TlAg$_{2}$HgF$_{8}$ in F222, no. 22 by r2SCAN shifted to the HSE06 gap => n(0) 1.99, electronic contribution to the dielectric constant 3.96, real refractive index (589 nm) 1.42, long-wavelength refractive-index anisotropy 0.176, birefringence Δn at 589 nm 0.457, energy at which direct absorption first reaches 1 per micrometre 1.60 eV
orthorhombic NiLaBaS3 in Cmcm by r2SCAN+rVV10 shifted to the HSE06 gap => n(0) 2.51, electronic contribution to the dielectric constant 6.30, real refractive index (589 nm) 2.51, long-wavelength refractive-index anisotropy 0.145, birefringence Δn at 589 nm 0.223, energy at which direct absorption first reaches 1 per micrometre 1.80 eV
Li$_{3}$NiAl$_{2}$O$_{6}$ in P$\bar{1}$, no. 2 by r2SCAN+U shifted to the HSE06 gap => n(0) 1.92, electronic contribution to the dielectric constant 3.68, real refractive index (589 nm) 2.00, long-wavelength refractive-index anisotropy 0.259, birefringence Δn at 589 nm 0.320, energy at which direct absorption first reaches 1 per micrometre 2.71 eV
K3Zn(NO3)Cl4 in Pnma by r2SCAN shifted to the HSE06 gap => n(0) 1.58, electronic contribution to the dielectric constant 2.49, real refractive index (589 nm) 1.59, long-wavelength refractive-index anisotropy 0.065, birefringence Δn at 589 nm 0.070, Abbe's number 52
Sr$_{3}$Cr$_{2}$O$_{8}$ in P$\bar{1}$, no. 2 by r2SCAN+U shifted to the HSE06 gap => n(0) 2.02, electronic contribution to the dielectric constant 4.07, real refractive index (589 nm) 2.20, long-wavelength refractive-index anisotropy 0.045, birefringence Δn at 589 nm 0.090, energy at which direct absorption first reaches 1 per micrometre 2.30 eV
CdFeF$_{5}$ in C2/c, no. 15 by r2SCAN+U shifted to the HSE06 gap => n(0) 1.54, electronic contribution to the dielectric constant 2.37, real refractive index (589 nm) 1.56, long-wavelength refractive-index anisotropy 0.047, birefringence Δn at 589 nm 0.053, Abbe's number 41
LiPdCrO4 in Imma by r2SCAN+U shifted to the HSE06 gap => n(0) 2.42, electronic contribution to the dielectric constant 5.84, real refractive index (589 nm) 2.61, long-wavelength refractive-index anisotropy 0.155, birefringence Δn at 589 nm 0.194, energy at which direct absorption first reaches 1 per micrometre 2.77 eV
monoclinic CuK2RbF8 in P2/m by r2SCAN shifted to the HSE06 gap => n(0) 1.64, electronic contribution to the dielectric constant 2.68, real refractive index (589 nm) 1.71, long-wavelength refractive-index anisotropy 0.094, birefringence Δn at 589 nm 0.104, energy at which direct absorption first reaches 1 per micrometre 2.84 eV
RhAsP in P2$_{1}$/c, no. 14 by r2SCAN shifted to the HSE06 gap => n(0) 4.43, electronic contribution to the dielectric constant 19.6, real refractive index (589 nm) 4.89, long-wavelength refractive-index anisotropy 0.235, birefringence Δn at 589 nm 0.776, energy at which direct absorption first reaches 1 per micrometre 1.04 eV
Fr$_{2}$LiMn$_{3}$F$_{12}$ in R$\bar{3}$, no. 148 by r2SCAN+U shifted to the HSE06 gap => n(0) 1.58, electronic contribution to the dielectric constant 2.48, real refractive index (589 nm) 1.60, long-wavelength refractive-index anisotropy 0.039, birefringence Δn at 589 nm 0.030, Abbe's number 29
Lu$_{5}$Y$_{11}$O$_{24}$ in P1, no. 1 by r2SCAN shifted to the HSE06 gap => n(0) 1.90, electronic contribution to the dielectric constant 3.60, real refractive index (589 nm) 1.93, long-wavelength refractive-index anisotropy 0.002, birefringence Δn at 589 nm 0.002, Abbe's number 46
BaGaPO in P3m1, no. 156 by r2SCAN shifted to the HSE06 gap => n(0) 2.56, electronic contribution to the dielectric constant 6.53, real refractive index (589 nm) 2.84, long-wavelength refractive-index anisotropy 0.495, birefringence Δn at 589 nm 0.757, energy at which direct absorption first reaches 1 per micrometre 2.46 eV